{"compound": "4H-carborundum", "system": "magnesium-on-carbon substitution (MgC), on the 2a site with 4 Si neighbours at a mean 1.89 Å", "method": "HSE06", "d_min(Mg–C), q = +4 [Å]": 2.12, "off-centre displacement of the Mg atom at charge +4 [Å]": 1.05, "d_min(Mg–C), q = +3 [Å]": 2.15, "off-centre displacement of the Mg atom at charge +3 [Å]": 1.00, "d_min(Mg–Si), q = +2 [Å]": 2.28, "off-centre displacement of the Mg atom at charge +2 [Å]": 0.75}